compound & system & theory & remark & result \\
\hline
gaseous LaMe & name: methyllanthanum & r2SCAN-D4//ωB97X-D3(BJ) & not checked against measurements; not a one-electron transition, so may not be a spectrum's first strong band & ionization energy without geometry relaxation 5.45 eV \\
gaseous In(OMe) & name: methoxoindium & PBE0-D3(BJ)//ωB97X-D3(BJ) & not checked against measurements & ionization energy without geometry relaxation 8.58 eV; adiabatic ionization energy (AIE) 8.16 eV \\
gaseous ZnCl(NSi2H6) & name: chloro(disilylamido)zinc & CCSD(T)//ωB97X-D3(BJ) & not checked against measurements & ionization energy without geometry relaxation 9.81 eV; adiabatic ionization energy (AIE) 9.28 eV; EA_adiab 0.96 eV; anion VDE 2.45 eV \\
gaseous PF2Cl & name: chlorodifluorophosphine & B2GP-PLYP-D3(BJ)//ωB97X-D3(BJ) & - & ionization energy without geometry relaxation 11.32 eV \\
gaseous AlHF2 & name: difluorohydridoaluminium & PBE0-D3(BJ)//ωB97X-D3(BJ) & - & ionization energy without geometry relaxation 12.99 eV; adiabatic ionization energy (AIE) 11.77 eV \\
gaseous CH3CF2 & name: 1,1-difluoroethyl radical & PBE0-D3(BJ)//ωB97X-D3(BJ) & not checked against measurements & ionization energy without geometry relaxation 9.27 eV; anion VDE 1.50 eV \\
gaseous MnMe(CO)4 & name: tetracarbonyl(methyl)manganese & B2GP-PLYP-D3(BJ)//ωB97X-D3(BJ) & not checked against measurements & ionization energy without geometry relaxation 9.24 eV; vertical electron affinity EA_v 2.18 eV \\
gaseous Fe(OH)(Me-amd) & name: (N,N'-dimethylacetamidinato)(hydroxo)iron & r2SCAN-D4//ωB97X-D3(BJ) & not checked against measurements & ionization energy without geometry relaxation 6.76 eV; adiabatic ionization energy (AIE) 6.59 eV; adiabatic electron affinity (rearranged anion) 0.32 eV; vertical detachment energy (VDE) of the structurally rearranged anion 1.11 eV \\
gaseous Zn(OMe)2 & name: dimethoxozinc & B2GP-PLYP-D3(BJ)//ωB97X-D3(BJ) & not checked against measurements & ionization energy without geometry relaxation 9.96 eV; adiabatic ionization energy (AIE) 9.55 eV; EA_adiab 0.37 eV; anion VDE 1.62 eV \\
gaseous AlH2Br & name: bromodihydridoaluminium & r2SCAN-D4//ωB97X-D3(BJ) & this method's mean absolute error is over its lab check's limit & ionization energy without geometry relaxation 10.32 eV \\
gaseous NbCl5(AsH3) & name: (arsine)pentachloroniobium & PBE0-D3(BJ)//ωB97X-D3(BJ) & not checked against measurements & ionization energy without geometry relaxation 10.04 eV; vertical electron affinity EA_v 2.62 eV; EA_adiab 2.99 eV; anion VDE 3.24 eV \\
gaseous RhI3 & name: rhodium triiodide & B2GP-PLYP-D3(BJ)//ωB97X-D3(BJ) & not checked against measurements; a ground state's spin is unsure; spin-contaminated; an electronic state is unsure & ionization energy without geometry relaxation 9.15 eV \\
gaseous Sc(MeCp) & name: (methylcyclopentadienyl)scandium & r2SCAN-D4//ωB97X-D3(BJ) & not checked against measurements & ionization energy without geometry relaxation 5.44 eV; adiabatic ionization energy (AIE) 5.41 eV; vertical electron affinity EA_v 0.48 eV; EA_adiab 0.53 eV; anion VDE 0.55 eV \\
gaseous InCl2(OEt) & name: dichloro(ethoxo)indium & CCSD(T)//ωB97X-D3(BJ) & not checked against measurements & ionization energy without geometry relaxation 10.40 eV; vertical electron affinity EA_v 0.77 eV; EA_adiab 2.09 eV; anion VDE 3.26 eV \\
gaseous Si(CF3)3 & name: tris(trifluoromethyl)silicon & ωB97M-V//ωB97X-D3(BJ) & not checked against measurements & ionization energy without geometry relaxation 10.24 eV; first adiabatic ionization energy (cation relaxes to a rearranged structure) 6.23 eV; vertical electron affinity EA_v 2.86 eV; anion VDE 4.35 eV \\
gaseous SnCl3(NC4H8) & name: trichloro(pyrrolidino)tin & PBE0-D3(BJ)//ωB97X-D3(BJ) & not checked against measurements & ionization energy without geometry relaxation 8.74 eV; vertical electron affinity EA_v 0.64 eV; EA_adiab 2.02 eV; anion VDE 3.31 eV \\
gaseous Bi(vinyl)3 & name: trivinylbismuth & B2GP-PLYP-D3(BJ)//ωB97X-D3(BJ) & not checked against measurements & ionization energy without geometry relaxation 8.39 eV; adiabatic ionization energy (AIE) 7.93 eV \\
gaseous Nb(NMe2)3 & name: tris(dimethylamido)niobium & PBE0-D3(BJ)//ωB97X-D3(BJ) & not checked against measurements & ionization energy without geometry relaxation 5.84 eV; adiabatic ionization energy (AIE) 5.06 eV \\
gaseous AlMeBr & name: bromo(methyl)aluminium & CCSD(T)//ωB97X-D3(BJ) & not checked against measurements & ionization energy without geometry relaxation 7.72 eV; vertical electron affinity EA_v 1.29 eV; EA_adiab 1.71 eV; anion VDE 2.09 eV \\
gaseous Ge(NMe2)2 & name: bis(dimethylamido)germanium & r2SCAN-D4//ωB97X-D3(BJ) & not checked against measurements & ionization energy without geometry relaxation 7.25 eV; adiabatic ionization energy (AIE) 7.12 eV; EA_adiab 0.18 eV; anion VDE 0.56 eV \\
gaseous GaFBr & name: bromofluorogallium & r2SCAN-D4//ωB97X-D3(BJ) & not checked against measurements & ionization energy without geometry relaxation 9.63 eV; adiabatic ionization energy (AIE) 8.56 eV; vertical electron affinity EA_v 2.34 eV; EA_adiab 2.91 eV; anion VDE 3.39 eV \\
gaseous TiF4(PMe3) & name: tetrafluoro(trimethylphosphine)titanium & PBE0-D3(BJ)//ωB97X-D3(BJ) & not checked against measurements & ionization energy without geometry relaxation 9.53 eV; AIE (cation is a loosely bound fragment complex) 8.07 eV; vertical electron affinity EA_v 0.26 eV; EA_adiab 1.06 eV; anion VDE 1.89 eV \\
gaseous Cu(NHMe) & name: (methylamido)copper & PBE0-D3(BJ)//ωB97X-D3(BJ) & not checked against measurements & ionization energy without geometry relaxation 7.47 eV; adiabatic ionization energy (AIE) 7.10 eV; vertical electron affinity EA_v 0.70 eV; EA_adiab 0.76 eV; anion VDE 0.82 eV \\
gaseous Mo(CO) & name: carbonylmolybdenum & r2SCAN-D4//ωB97X-D3(BJ) & - & ionization energy without geometry relaxation 6.89 eV; adiabatic ionization energy (AIE) 6.64 eV \\